* an interstitial N2 molecule in amorphous Ga-Zn oxide (Ga:Zn = 1:1), mean over sites beside voids, Fermi level at the conduction band minimum, against N2 gas: DD-PBE0 (remark: a learned potential made the glass; not checked against measurements; without dispersion) E_f (q = 0) 1.16 eV
* aluminium nitride (AlN), germanium–germanium defect pair (Ge_Al–Ge_Al), charge -1, spin 1/2, about Cs symmetry, nucleus: N with 3 Al at 1.81 to 1.93 Å and 1 Ge at 1.88 Å, 1.88 Å from the atom with the most spin: hybrid DFT (HSE06) (remark: this charge is never the stable one) smallest-magnitude principal value of the ¹⁴N hyperfine tensor 14.0 MHz, ¹⁴N principal hyperfine coupling constant (middle by magnitude) 15.0 MHz, largest-magnitude principal value of the ¹⁴N hyperfine tensor 30.8 MHz, core-polarization correction to the ¹⁴N Fermi-contact hyperfine coupling -5.17 MHz
* Si(100)-(2×1), with one OH and one H on each dimer, and every OH on the same side of the row, band of the Si-O stretch of O bonded to Mo and Si (mixed with the symmetric Mo-O stretch of O bonded to Mo and Si; the higher in wavenumber of 2 such; one mode per cell) at the reacting site after the step O-H* + O-MoO2Cl* → (O)2MoO2* + HCl (earlier: MoO2Cl2 binds at O-H and loses Cl as HCl), 1.2 nm² cell: DFT (PBEsol) (remark: not checked against measurements; the product may have lower forms) absolute IR intensity A per cell (E-field perpendicular to the surface) 81 km/mol
* monoclinic (P21/c) HfO2 with Si on 6.25% of the cation sites and Sn on 6.25% of the cation sites, stress-free, one quasi-random Hf28Si2Sn2O64 cell: r²SCAN+rVV10 β 98.6 °, cell volume normalized per cation site 34.04 Å³
* a-SiO₂ (4.1 OH/nm²), etch step (*O)SiF3 + H(g) → *OH + SiF3(g) (H• breaking the last Si-O back bond, from the O side; once the site has reacted with 2 HF), before the step the site Si has bonds of 1.56, 1.57 and 1.57 (to F) and 1.60 Å (to O), of which the 1.60 Å one breaks, 1.45 nm² slab cell: r²SCAN+rVV10 (remark: one patch of a glass that a learned potential made; one site of one small amorphous model; the surface is metastable, as it has a lower form) final-state length of the newly formed O–H bond 0.98 Å
* monoclinic gallium sesquioxide, technetium substitutional on gallium, charge +3, spin 1/2, on the Ga site with 4 O at a mean 1.84 Å, about Cs symmetry, nucleus: O with 1 Tc at 1.76 Å and 2 Ga at 1.97 to 2.23 Å, 1.76 Å from the atom with the most spin, mean of 2 alike: r²SCAN on HSE06 geometries (remark: in a test radical the isotropic part was over 25% off the all-electron value) ¹⁷O isotropic hyperfine coupling constant -7.83 MHz, anisotropic part b of the ¹⁷O hyperfine interaction (A∥ = a_iso + 2b) -14.4 MHz
* β-Si3N4 (P63/m), C on Si's site next to Ge on Si's site, net spin 1 μB at charge -1 and 0 μB at charge -2: DFT (r2SCAN) (remark: from an extrapolated curve; such barriers missed their lab check, and real ones can be far lower) classical thermal barrier for hole capture from the 1D configuration-coordinate model, starting charge state -2 0.76 eV
* α-quartz germanium(IV) oxide (No. 152), niobium substitutional on germanium: DFT (r2SCAN) r_min(Nb–O), charge state q = +1 1.85 Å, displacement of Nb from the lattice site in charge state +1 0.06 Å, r_min(Nb–O), charge state q = 0 1.92 Å, displacement of Nb from the lattice site in charge state 0 0.05 Å, r_min(Nb–O), charge state q = -1 1.88 Å, displacement of Nb from the lattice site in charge state -1 0.13 Å
* hydroxylated m-HfO₂(001) (7.6 μ-OH per nm²), band of the Mo-Cl stretch of Cl bonded to Mo (one mode per cell) at the reacting site before the step O-H* + O-MoO2Cl* → (O)2MoO2* + HCl (earlier: MoO2Cl2 binds at O-H and loses Cl as HCl), cell covering 1.1 square nanometres: DFT (PBEsol) d_avg of the bonds involved in the stretching mode 2.367 Å
* one adsorbed Hf atom on an Pt(111) substrate: r²SCAN+rVV10 (remark: this method missed its lab check on barriers; the program warned about an electronic state) minimum activation energy for surface diffusion by hopping 0.190 eV
* clean NiO(100) surface, etch step CH3F(g) → CH3 (on 1 Ni) + F (on 1 Ni) (CH3F breaking its C-F bond), simulation cell with a 1.38 nm² cross-section parallel to the surface: r²SCAN+rVV10 (remark: not checked against measurements; no Hubbard U) barrier height measured from the adsorbed state 1.98 eV, ETS − E_separated reactants 1.49 eV, barrier height for the reverse reaction 1.02 eV, effective barrier, defined as the largest rise from any state to a later state 1.98 eV
* Ge₄SSe₃ (No. 2), tellurium substitutional on selenium, ordered alloy, site 2i (3 × Ge, avg. 2.56 Å), optimal growth for this defect, Δμ(Te) = -0.13 eV, Δμ(Se) = -0.48 eV vs. pure elements: r²SCAN+rVV10 with HSE06 band edges (remark: not checked against measurements) E_f(q = 0, EF = E_VBM) 0.21 eV, midgap formation energy 0.21 eV
* amorphous gallium zinc oxide with an atomic Ga:Zn ratio of 1:5, Zn atom (bonded to 4 O and 1 H; to 4 O without the defect; 1.68 Å from the defect) at interstitial H (charge -1; as H on metal; nearest metals Zn at 1.7 Å, Zn at 1.7 Å, Ga at 2.9 Å, Zn at 3.2 Å and Zn at 3.2 Å): LAK on r²SCAN geometries (remark: such values missed their lab check; a learned potential made the glass; usually not the lowest form at this charge) ⁶⁷Zn quadrupole coupling constant (C_Q) -15.0 MHz
* c-[CH(CH₂CH₃)CH₂CH₂CH₂CH₂] adsorbed on Ni₂Al₃(101̄1) with Al termination: detailed balance with unit sticking on optB88-vdW//rev-vdW-DF2 (remark: the same calculation in rev-vdW-DF2 missed its lab check on binding energies) common logarithm of the desorption rate coefficient k_des in s⁻¹ at 200 °C 9.5, common logarithm of the desorption rate coefficient k_des in s⁻¹ at 300 °C 10.7, common logarithm of the desorption rate coefficient k_des in s⁻¹ at 400 °C 11.5
* Si grain-boundary diffusion in bcc W, Σ9 (114)/[11̄0] symmetric tilt boundary: RPBE (remark: the same calculation in r2SCAN missed its lab check) excess energy of Si on a substitutional site over the most favorable Si configuration there 0.00 eV, substitutional silicon–tungsten vacancy pair energy relative to the most stable silicon state there 1.72 eV, ΔE of the Si interstitial or interstitialcy vs. the most stable Si configuration there 0.39 eV
* Rh (Fm-3m), Al-H pair (Al on Rh's site and interstitial H), 108-site supercell: RPBE on rescaled r²SCAN geometries (remark: not checked against measurements) binding energy (most stable structure identified, positive for attraction and negative for repulsion) 0.049 eV